Calculated properties

NaPtRhO4 (sodium platinum rhodium oxide) (Imma) by DFT (r2SCAN) => density ρ 7.40 g/cm3, E_hull (compound itself excluded from the hull) 2 meV per atom, E_coh 4.44 eV/atom
ZnGaNbWMoO8 (Cc) by DFT (r2SCAN) => density ρ 7.40 g/cm3, E_hull (compound itself excluded from the hull) 36 meV per atom, E_coh 5.78 eV/atom
InNb3S6 (indium niobium sulfide) (P6322) by DFT (r2SCAN) => density ρ 4.91 g/cm3, E_hull (compound itself excluded from the hull) 10 meV per atom, E_coh 5.13 eV/atom, D(E_F) 0.30 per eV per atom
Sr3PbS4 (strontium lead sulfide) (Pm-3m) by r2SCAN+rVV10 => density ρ 4.61 g/cm3, E_hull (compound itself excluded from the hull) -2 meV per atom, E_coh 4.70 eV/atom
Ge4SiS6 (Cc) by r2SCAN+rVV10 => density ρ 3.26 g/cm3, E_hull (compound itself excluded from the hull) 123 meV per atom, E_coh 3.89 eV/atom
YBeSi (P63/mmc) by DFT (PBEsol) => density ρ 4.10 g/cm3, E_hull (compound itself excluded from the hull) -40 meV per atom, D(E_F) 0.46 per eV per atom
In5Te6 (indium telluride) (C2/m) by r2SCAN+rVV10 => density ρ 6.65 g/cm3, E_hull (compound itself excluded from the hull) 26 meV per atom, E_coh 2.97 eV/atom, D(E_F) 0.25 per eV per atom
Sr2Bi2O5 (strontium bismuth oxide) (P21/m) by DFT (r2SCAN) => density ρ 6.55 g/cm3, E_hull (compound itself excluded from the hull) -26 meV per atom, E_coh 4.61 eV/atom; vs measured: Sr2Bi2O5 (phase not stated): density 6.628 g/cm³ (from XRD lattice parameters)
BiSe2 (bismuth selenide) (C2/m) by r2SCAN+rVV10 => density ρ 7.30 g/cm3, E_coh 3.00 eV/atom
Ti2NbB6 (titanium niobium boride) (R-3m) by DFT (r2SCAN) => density ρ 5.34 g/cm3, E_hull (compound itself excluded from the hull) -7 meV per atom, E_coh 6.88 eV/atom, D(E_F) 0.23 per eV per atom
ScZrTa2N4 (scandium zirconium tantalum nitride) (P-3m1) by DFT (r2SCAN) => density ρ 10.47 g/cm3, E_hull (compound itself excluded from the hull) 82 meV per atom, E_coh 7.28 eV/atom, D(E_F) 0.37 per eV per atom
KLiO (potassium lithium oxide) (Cmce) by DFT (r2SCAN) => density ρ 2.36 g/cm3, E_hull (compound itself excluded from the hull) 8 meV per atom, E_coh 3.32 eV/atom
As4Cl3Ga4H4I (Pm) by r2SCAN+rVV10 => density ρ 3.80 g/cm3, E_hull (compound itself excluded from the hull) 29 meV per atom, E_coh 2.95 eV/atom
MgNi2Sb (magnesium nickel antimonide) (Fm-3m) by DFT (PBEsol) => density ρ 7.73 g/cm3, E_hull (compound itself excluded from the hull) 70 meV per atom, D(E_F) 0.41 per eV per atom
Ni4O5 (R-3m) by r2SCAN+U => density ρ 6.28 g/cm3
Cu3S4Si (I-42m) by DFT (r2SCAN) => density ρ 4.14 g/cm3, E_hull (compound itself excluded from the hull) -18 meV per atom, E_coh 4.05 eV/atom, D(E_F) 0.83 per eV per atom
Be2SiTe4 (I-42m) by r2SCAN+rVV10 => density ρ 4.78 g/cm3, E_hull (compound itself excluded from the hull) 140 meV per atom, E_coh 3.39 eV/atom
Al2Fe3O12Si3 (Ia-3d) by r2SCAN+U => density ρ 4.31 g/cm3, E_hull (compound itself excluded from the hull) -2 meV per atom; vs measured: density 4.3 g/cm³ (garnet, given as specific gravity)
ZnV4S8 (F-43m) by DFT (r2SCAN) => density ρ 3.75 g/cm3, E_hull (compound itself excluded from the hull) -22 meV per atom, E_coh 4.51 eV/atom
Pa2BeB10 (protactinium beryllium boride) (I4/mmm) by DFT (r2SCAN) => density ρ 7.80 g/cm3, E_hull (compound itself excluded from the hull) 32 meV per atom, E_coh 6.49 eV/atom, D(E_F) 0.42 per eV per atom
pilsenite (Bi4Te3) (R-3m) by r2SCAN+D4 => density ρ 8.03 g/cm3, E_hull (compound itself excluded from the hull) 15 meV per atom, D(E_F) 0.006 per eV per atom; vs measured: density 8.45 g/cm³ (pilsenite)
Sc3Ga2Al6Ge (scandium gallium aluminum germanide) (C2/m) by DFT (r2SCAN) => density ρ 4.16 g/cm3, E_hull (compound itself excluded from the hull) 35 meV per atom, E_coh 4.06 eV/atom, D(E_F) 0.38 per eV per atom
Sr2ReC2 (Pnma) by DFT (PBEsol) => density ρ 6.31 g/cm3, D(E_F) 0.24 per eV per atom
Ti3TcO (titanium technetium oxide) (P4/nmm) by DFT (PBEsol) => density ρ 6.66 g/cm3, E_hull (compound itself excluded from the hull) 75 meV per atom, D(E_F) 0.83 per eV per atom